DFT results

LAK on r2SCAN geometries run on amorphous InGaZnO4 (cooled at 270 K/ps), O atom (of a hydroxyl; neighbours Zn at 1.98 Å (which has 4 O), Zn at 1.99 Å (5 O), In at 2.13 Å (5 O); H at 1.030 Å; 1.03 Å from the defect) at interstitial H (charge +1; as a hydroxyl; nearest metals Zn at 2.4 Å, Zn at 2.5 Å, Zn at 2.6 Å, Ga at 2.6 Å and In at 2.6 Å) (remark: such values missed their lab check; a learned potential made the glass) finished: ¹⁷O C_Q = -3.05 MHz, asymmetry η_Q of the quadrupole coupling tensor = 0.14